First-principles data

* MgCd2ZnO4 (P3m1), -1.2% biaxial strain in the (10-10) plane: HSE06 hybrid DFT calculated band gap 1.49 eV
* WZr3S2Se6 (P3m1): rVV10 (remark: doubtful) density of states within about 0.4 eV of the Fermi level 0.243 states/eV per atom
* Ga₂InN₃ (C2/m): DFT-LDA volume 10.4 Å³/atom
* L10 NiFe (P4/mmm): GGA-PBEsol bulk modulus 205 GPa
* rock-salt LaSe (Fm-3m): GGA-PBEsol density of states within about 0.2 eV of the Fermi level 0.584 states/eV per atom, mean Fermi velocity 7.020 10⁵ m/s, shear modulus (Hill average) 34.20 GPa, Young's modulus (Hill average) 89.54 GPa, elastic constant C11 196.1 GPa, elastic constant C12 19.28 GPa
* ZnSnO₂ (P4mm), at 2 GPa: PBE+D3(BJ) calculated smallest direct gap 1.563 eV
* WMo₂N₃ (P-3m1), +1% uniaxial strain along [0001]: GGA-PBEsol volume 9.9 Å³/atom
* BaCaCu₂Si₂ (Pmm2): PET-MAD-S 1.6 (machine-learned potential) lowest optical phonon at the zone centre (negative if imaginary) 91.82 cm⁻¹